[RPBE//rev-vdW-DF2] dissociation of adsorbed HCOOH to adsorbed COOH and H on Ru(0001) with 2.5 preadsorbed acetylacetonate ligands per nm², 1.59 nm² cell, acac: acetylacetonate (remark: not checked against measurements): energy of reaction with all species adsorbed separately = -1.52 eV
[ωB97M-V without VV10//ωB97X-D3(BJ)] gaseous BMe2(SiMe3), name: dimethyl(trimethylsilyl)borane (remark: not checked against measurements): mean static electronic polarizability volume α′ = 15.8 Å^3
[r²SCAN molecular dynamics] (110)-oriented Si slab with one Si-H bond per top atom, to which 0.8 HF per nm² is then added, recoil ejection of F from the surface, kick along the outward normal to the F atom, which has 1 F-Si bond to the surface and is outermost, 1.25 nm² cell at 0 K, one trajectory after a recoil of 7.243 eV: kinetic energy of the fluorine atom's motion normal to the surface at 6.53 fs into the trajectory = 5.70 eV, kinetic energy of the fluorine atom's motion normal to the surface at 14.21 fs into the trajectory = 3.82 eV, kinetic energy of the fluorine atom's motion normal to the surface at 23.13 fs into the trajectory = 2.48 eV, kinetic energy of the fluorine atom's motion normal to the surface at 33.63 fs into the trajectory = 1.70 eV, kinetic energy of the fluorine atom's motion normal to the surface at 45.63 fs into the trajectory = 1.26 eV, kinetic energy of the fluorine atom's motion normal to the surface at 60.63 fs into the trajectory = 1.00 eV
[ωB97X-D3(BJ)] the gas-phase protolysis SiH(CH3)3 + CH3CH2OH → SiH(CH3)2(OCH2CH3) + CH4: reacting Si-C bond length in reactant 1 = 1.87 Å, Mayer bond index for the Si-C bond that reacts in the first reactant = 1.11, Hirshfeld partial charge on the Si atom of the first reactant = 0.36 e, H–O bond length (reacting bond, second reactant) = 0.96 Å, H–O Mayer bond order in the second reactant (reacting bond) = 0.98
[B3LYP-D4/C-PCM] Ge wet-etch step modeled by Ge-Ge cleavage of the Ge(OH)F2-GeH3 cluster with HF in water, 3 further explicit waters, etchant at 1 mol/L, associative path (remark: this method missed its lab check; ωB97M-V's barriers for Ge and SiGe are far above those from measured etch rates): Gibbs free energy rise ΔG (25 °C, between the two barrier-defining points of ωB97M-V) = 208.8 kJ/mol
[r²SCAN] an extra Mn atom in porous organosilicate glass (SiCOH) with two methyl groups to three Si, charge +1, mean over cells (remark: not checked against measurements; the glass is a bond-switching model; a lower path may be missing): diffusion barrier for 10 Å of travel starting at the global-minimum site = 0.75 eV
[rev-vdW-DF2] CH3CCHC(CH3)O* + O* formation from acetylacetonate (acac*) on Al/Ru-terminated RuAl(110), acac: acetylacetonate (remark: this method missed its lab check): activation energy (E_a) relative to the adsorbed reactant state = 0.51 eV
[r²SCAN+rVV10] amorphous InGaZnO4 slab bearing 6.9 OH per square nanometer of surface, band of the symmetric C-H stretch of CH3 bonded to N (2 modes per cell) at the reacting site before the step O-H* + O-SiMe2(NMe2)* → (O)2SiMe2* + HNMe2 (earlier: SiMe2(NMe2)2 binds at O-H and loses NMe2 as HNMe2), 1.2 nm² cell (remark: one small patch, and a learned potential made the glass): average length of the bonds undergoing the stretching vibration = 1.098 Å, Cartesian force constant of the bonded pair projected onto the bond axis = 28.3 eV/Å²
[optB88-vdW//rev-vdW-DF2] TiCp2 adsorbed on Si-terminated C49-TiSi2(021) (axes a < c < b) (remark: the same calculation in rev-vdW-DF2 missed its lab check; the surface itself rearranges): formation energy (reference species: Ti(s), CH4(g), H2(g)) = 8.63 eV
[HSE06] wurtzite GaN in P63mc, Sc on Ga's site next to a vacancy of Ga, charge -2, spin 1/2, about C1 symmetry, nucleus: Ga with 4 N at 1.95 Å, 3.49 Å from the atom with the most spin: ⁶⁹Ga quadrupolar coupling constant C_Q = 1.93 MHz, EFG asymmetry parameter η = 0.74, net spin within the atom's Voronoi cell = -0.002 electrons, PAW-sphere p spin population of the atom = -0.001 electrons
[r²SCAN with a full core hole] amorphous gallium zinc oxide with an atomic Ga:Zn ratio of 5:1, O atom (neighbours Ga at 1.82 Å (which has 4 O), Ga at 1.84 Å (4 O), Zn at 2.00 Å (4 O)), defect-free, quenched sample 7, 1 eV broadening, energy scale calibrated to ZnO's measured peak (remark: such values missed their lab check; a learned potential made the glass): oxygen K-edge photoabsorption onset (defined by σ reaching 0.25 Mb) = 532.86 eV, O K-edge XAS centroid (528–548 eV) = 538.63 eV, 1st peak energy in O K-XANES (of 2 peaks) = 535.2 eV, hν at the 2nd of 2 O K-edge absorption maxima = 539.2 eV
[LAK on r²SCAN geometries] amorphous Ga-Zn oxide (Ga:Zn = 1:2), O atom (bonded to 2 Ga and 1 Zn at 1.84 to 1.98 Å), defect-free, quenched sample 5 (remark: such values missed their lab check; a learned potential made the glass): oxygen-17 quadrupolar coupling C_Q = 4.77 MHz
[PBEsol ΔSCF on r²SCAN+rVV10 geometries] clean (111) surface of iridium, O atom (bonded to 3 Ir of the surface) of the adsorbed product of the step MoO2Cl2 → MoOCl2* + O*, coverage 0.98 per nm² (remark: not checked against measurements; the product may have lower forms): O 1s binding energy shift relative to O bonded to Mo in gas-phase MoO2Cl2 (work function of the adsorbate-free surface added) = -2.36 eV
[PBEsol on HSE06 geometries] h-BN, pair made of an Al atom occupying a B lattice site and a N-on-B antisite (Al_B–N_B), at the measured lattice, charge +1, spin 1/2, about C1 symmetry, nucleus: B with 3 N at 1.43 to 1.47 Å, 2.48 Å from the atom with the most spin: ¹¹B isotropic HFCC = -2.22 MHz, A_dip(¹¹B) (A∥ = A_iso + 2A_dip) = -0.78 MHz, C_Q(¹¹B) = 3.16 MHz, net spin within the atom's Voronoi cell = 0.015 electrons
[ωB97M-V/C-PCM//B3LYP-D4] the aqueous cleavage of the Si-N bond of Si(NH2)3-NH2 (a cluster model of silicon nitride) by H3PO4, no further explicit waters, etchant at 1 mol/L, associative path (remark: this method missed its lab check): ΔG_RC relative to isolated reactants (T = 25 °C) = -15.3 kJ/mol, activation free energy ΔG‡ from the isolated reactants to TS1 at 25 °C (H transfer with formation of the Si-O bond) = 1.7 kJ/mol, Gibbs free energy change for forming the intermediate adduct from the separated reactants at 25 °C = -77.4 kJ/mol, G(TS2) − G(separated reactants) for the Si–N bond-breaking step at 25 °C = -51.2 kJ/mol, free energy of the product complex with respect to the isolated reactants at 25 °C = -91.1 kJ/mol
[TASK on r²SCAN geometries] rutile GeO2 (P42/mnm) with Zr on 2.08% of the Ge sites (7.5×10²⁰ cm⁻³), periodic array of neutral dopants, at the undoped r2SCAN lattice, no spin-orbit coupling (remark: not checked against measurements): cell volume times rms matrix element of the dopant potential between conduction states separated by 0.62 Å⁻¹ and lying 1.07 eV from the band edge = 9 eV Å³